| compound | case | functional | remark | quadrupole coupling C_Q of ¹⁷O [MHz] | field-gradient asymmetry η |
|---|---|---|---|---|---|
| melt-quenched amorphous InGaZnO4 (quench rate 3 K/ps) | O atom (bonded to 3 In and 1 Ga; 2.95 Å from the defect) at an O vacancy (charge 0; the missing O was bonded to 3 Ga; nearest metals Ga at 1.7 Å, Ga at 1.9 Å, Ga at 2.4 Å, Ga at 2.8 Å and Zn at 3.3 Å) | r2SCAN | such values missed their lab check; a learned potential made the glass | -2.09 | 0.75 |